r²SCAN predicts that Zr8Co2Ru (space group C2/m) has a N_4d(E_F) of Zr in states/(eV·Zr atom) of 0.69, a N_3d(E_F) of Co in states/(eV·Co atom) of 0.45 and a N_4d(E_F) of Ru in states/(eV·Ru atom) of 0.33.

r²SCAN gives PrRh2Ge2 (space group I4/mmm) a Rh–Ge nearest-neighbor distance of 2.46 Å and a Pr–Ge nearest-neighbor distance of 3.23 Å.

r2SCAN+U gives MgFeAlO4 (space group P4122) a computed direct band gap of 2.45 eV.

r²SCAN gives ZrRu5Ga4 (space group P4/mmm) a ħω_p of 5.36 eV, an RMS Fermi velocity of 4.96 ×10⁵ m/s, a ρ_0λ product of 9.93 ×10⁻¹⁶ Ω m², a minimum unscreened plasma frequency of 3.82 eV, a largest intraband plasma frequency of 5.98 eV and a resistivity–mean free path product along the best axis of 8.13 ×10⁻¹⁶ Ω m².